With r²SCAN+rVV10, we obtain for the reaction Se-Se + HCl → Se-Cl + H-Se of one molecule with one Se-Se bond in non-crystalline GeSe₂ (at one 2.34 Å bond picked for a low transition state and for a low product, with the attacked Se bonded to 1 Se and 1 Ge, and the leaving Se to 1 Se and 1 Ge at an angle of 101° to the bond, with the molecule beside it, before it reacts) (remark: a learned potential made the glass) a distance between the attacked and leaving Se atoms of 2.35 Å, a r(Se_attacked–Cl_molecule) of 3.67 Å, a r(Cl_mol···H_transferred) of 1.32 Å and a r(leaving Se···transferred H) of 5.24 Å.